Calculated properties

HfTa3WC5 [Imm2] / PET-MAD-S 1.6 (machine-learned potential) (remark: doubtful: the cell and its end members may not have kept one structure) / alloy formation enthalpy from the Immm parent compounds Ta₄WC₅ and Hf₄WC₅: -5.700 meV per atom
ordered Sc₀.₅Al₀.₅N [R3̄m], neutral Al antisite on the Sc site (Al_Sc), under +2% of biaxial strain in the (0001) plane ({111} on the underlying cubic axes), 32-atom cell / r2SCAN meta-GGA / computed largest energy gap near the Fermi level: 1.107 eV / computed highest occupied to lowest unoccupied eigenvalue gap: 1.107 eV
WSe₂, atomically thin sheet / revPBE / IP: 5.0 eV
ordered Sn₀.₂₅Ge₀.₇₅ [P1], neutral Sn-site vacancy (V_Sn) (next to 1 Ge and 3 Sn), 24-atom cell / r2SCAN meta-GGA / average outward breathing displacement of the defect's nearest neighbours: -0.430 angstrom / maximum displacement of a host atom from its unrelaxed position: 0.621 angstrom
Zr₃VC₄ [Pm3̄m], Sc dopant on a vanadium site (Sc_V), 1 in 4 / DFT (PBEsol) / lattice parameter a: 4.593 angstrom / avg. dopant–NN distance (6 neighbors): 2.401 angstrom / relative change in volume per atom: 2.402 %
Ga₃PSb₂ [P3m1], neutral interstitial Ga (Gaᵢ), 24-atom cell, from the pure elements / PET-MAD-S 1.6 (machine-learned potential) / defect formation energy: 2.1 eV
C54 TiSi2 [Fddd], (100) surface, 4.8 Å film / WC / vacuum work function: 3.7 eV; vs experimental value: TiSi2 (Fddd): work function 3.95 eV
ordered HgSbSe₂.₅S₀.₅, atomically thin sheet / DFT (PBE) / mh* (harmonic average over directions): 0.246 m0